DFT results

At the GGA-PBEsol level, WIrGe (F-43m, no. 216) shows an average DOS within approximately ±0.2 eV of the Fermi level of 0.762 states/eV per atom, a mean carrier speed at the Fermi energy of 3.620 10⁵ m/s, a Hill-averaged shear modulus G_H of 56.44 GPa, an aggregate Young's modulus Y (VRH) of 156.6 GPa, an elastic constant C11 of 285.2 GPa and an elastic constant C12 of 206.0 GPa.
At the HSE level, FrK4Br5 (Immm, no. 71) (+3.6% uniaxial strain along [010], other dimensions held) shows a calculated direct band gap of 5.227 eV.
According to GGA-PBEsol, TiZrGe (I4/mmm) has a compression modulus of 124 GPa.
At the vdW-DF-cx level, LiZn2AlS4 (I-42m, no. 121) shows a harmonic mean of the directional hole effective masses of 0.702 mₑ.
At the mBJ level, Rb2CdF2I2 (I4/mmm, no. 139) (-1.5% biaxial strain in the (001) plane) shows a calculated band-gap energy of 4.16 eV.
At the r²SCAN level, Hg2SnSiAs4 (I-4, no. 82) (+2% biaxial strain in the (001) plane) shows a strain energy of 4.695 meV/atom and an average in-plane normal stress (+ tensile, − compressive) of 1.394 GPa.
At the GGA-PBEsol level, MgBr2 (I-42d, no. 122) shows a static dielectric constant κ of 4.7.
At the PET-OMAD-S (machine-learned potential) level, PtTe2 (Pa-3, no. 205) shows a compression modulus of 97 GPa.
At the HISS level, SnGe8C (R3m) shows a calculated band-gap energy of 0.00 eV.
At the HSE12s level, RuPt2Zn (P4/mmm, no. 123) shows an average DOS within approximately ±0.2 eV of the Fermi level of 0.614 states/eV per atom and a mean carrier speed at the Fermi energy of 5.099 10⁵ m/s.
According to r2SCANh, BaCa2P2 (P-3m1, no. 164) (+3% uniaxial strain along [11-20], other dimensions held) has a calculated band-gap energy of 2.26 eV.
According to GGA-PBEsol, HfNi3Zn4 (I4/mmm, no. 139) (on the lattice of HfTi3Zn4) has an average DOS within approximately ±0.2 eV of the Fermi level of 1.142 states/eV per atom and a maximum local spin moment of 0.000 Bohr magnetons.